Simulation summary

Compound & Space group & System & Method & Remark & Ionization potential (IP) [eV] & experiment \\
\hline
wurtzite MgTe (10-10) surface & - & 4.0 Å thick layer & PBEsol & - & 5.84 & - \\
WS2 & - & vanadium substituting for W in a sheet, +0.5% in-plane biaxial strain, 14.3% V doping & HSE06 & doubtful & 6.01 & - \\
WSeTe & P-3m1 & sheet, 1 layer & PBE+rVV10L & doubtful & 5.32 & - \\
Cd5S4Se & R3m & (11-20) surface, 4.2 Å film & r2SCAN & - & 6.16 & - \\
CaSO4 (110) surface & F-43m & 6.0 Å thick layer & PBEsol+D3(BJ) & - & 7.47 & - \\
ordered Ge0.5Sn0.5O2 (001) surface & P2_1/c & 10.3 Å thick layer & r²SCAN+D3(BJ)-ATM & - & 7.60 & - \\
ordered Ga0.2Al0.8Sb (11-20) surface & R3m & 8.8 Å thick layer & LDA & - & 4.87 & - \\
zinc-blende CdS (110) surface & F-43m & 6.2 Å thick layer & PBE & - & 5.85 & CdS (phase not stated): ionisation energy 6.7 eV (single crystal, (110) face, 1x1 surface) \\